Simulation summary

DFT-r2SCAN run on amorphous Ga-Zn oxide (Ga:Zn = 1:2), O atom (bonded to 1 Ga and 3 Zn; 2.69 Å from the defect) at interstitial H (charge -1; as H on metal; nearest metals Zn at 1.6 Å, Zn at 2.0 Å, Zn at 2.4 Å, Ga at 2.5 Å and Ga at 2.9 Å) (remark: such values missed their lab check; a learned potential made the glass; usually not the lowest form at this charge; includes a lasting rearrangement of the glass) finished: ¹⁷O quadrupole coupling C_Q (eQV_zz/h) = -2.38 MHz, quadrupolar asymmetry parameter ηQ = 0.43
BEEF-vdW on rev-vdW-DF2 geometries run on bare Re(0001), ordered monolayer of the carboxylic acid C13H26O2 (R-COOH → RCOO* + ½ H2, R = dodecyl), 5.08 molecules per nm², 1 per cell (remark: this kind of calculation missed its lab check; such changes were mostly too negative) finished: work function shift relative to the uncoated surface = -1.75 eV
optB88-vdW on rev-vdW-DF2 geometries run on Si(111), with one OH on each top Si atom, ordered monolayer of the aminosilane C22H49NSi (O-H* + R-SiMe2(NMe2) → O-SiMe2R* + HNMe2, R = octadecyl), 2.23 molecules per nm², 2 per cell (remark: this kind of calculation missed its lab check; such changes were mostly too negative) finished: WF shift vs. uncoated substrate (flat-band vacuum-level step) = -0.31 eV
DFT-r2SCAN run on 3C-SiC (F-43m), C on Si's site next to C on Si's site, 3C polytype, charge +2, Cs symmetry, local vibrational mode: the highest of 6, mainly a stretch of C-C (remark: the structure may be metastable in r2SCAN) finished: ¹²C→¹³C isotope shift of the harmonic frequency with both defect C atoms substituted = -22.8 cm^-1, harmonic isotope shift ν(¹³C) − ν(¹²C) for one C neighbor 1.48 Å from the defect's C = -17.6 cm^-1
r2SCAN ΔSCF run on hexagonal La2O3, substitutional Ge impurity at the La site adjacent to a substitutional F impurity at the O site, charge +2, on the O site with 6 La at 2.73 Å, atom: Ge with 4 O at 1.78 to 1.81 Å, part of the defect (remark: such values missed their lab check) finished: Ge 2p binding energy minus that of germanium substituting for lanthanum in charge state +1 = 0.07 eV, Ge 2p BE shift due to initial-state effects, relative to the Ge-on-La defect at q = +1 = 0.06 eV, core-hole screening contribution to the Ge 2p binding-energy shift with respect to substitutional Ge_La with charge +1 = 0.01 eV
LAK on r2SCAN geometries run on amorphous gallium-zinc oxide (2:1 Ga:Zn), Ga atom (neighbours O at 1.81, 1.83 and 1.96 Å; H at 1.68 Å; nearest metal Ga at 2.85 Å; 1.68 Å from the defect) at an O vacancy holding two H (charge +2; as one H on metal and a hydroxyl; the missing O was bonded to 2 Ga and 1 Zn; nearest metals Ga at 1.8 Å, Ga at 1.9 Å, Zn at 3.2 Å, Ga at 3.4 Å and Ga at 3.5 Å) (remark: such values missed their lab check; a learned potential made the glass) finished: gallium-71 quadrupolar coupling C_Q = -25.1 MHz, quadrupolar asymmetry parameter ηQ = 0.79
DD-PBE0 on HSE06 geometries run on zincblende Si0.5Ge0.5, substitutional Nb impurity at the Si site, an ordered alloy, charge 0, spin 1/2, about D2d symmetry, nucleus: Si with 4 Ge at 2.39 to 2.40 Å, 3.97 Å from the atom with the most spin, mean of 8 alike finished: N↑ − N↓ in the atom's Voronoi cell = 0.011 electrons
r2SCAN+rVV10 run on amorphous La2Hf2O7, reaction Hf-O + NH3 → Hf-NH2 + H-O of one molecule with one Hf-O bond, at one 1.99 Å bond picked for a low product, with the attacked Hf bonded to 5 O, and the leaving O to 2 Hf and 2 La at angles of 95°, 124° and 127° to the bond (remark: this method missed its lab check on reaction energies; a learned potential made the glass; other bonds change too; the search is unsure in glasses with a metal; the attacked bond doesn't fully break) finished: ΔG_rxn (25 °C, each gas at 1 bar) = 0.51 eV, ΔG_rxn (400 °C, each gas at 1 bar) = 1.16 eV, ΔG_rxn (900 °C, each gas at 1 bar) = 1.99 eV